Compound, Functional, Remark, Dissociation energy at 0 K [eV]
the gas-phase dissociation RuBr(CO)2⁻ → Ru(CO)2 + Br⁻, ωB97M-V//ωB97X-D3(BJ), "not checked against measurements; unsure, as CCSD(T) disagrees", 2.76